When triclinic Ag5SnP2Se8 (#1) (dopants far apart) is calculated with DFT-PBEsol, the shortest distance between the two Sn atoms is 5.103 Å.
When rhombohedral Ag8Al7Sn (#166) (middle dopant pair) is calculated with DFT-r2SCAN, the shortest distance between the two Sn atoms is 4.065 Å.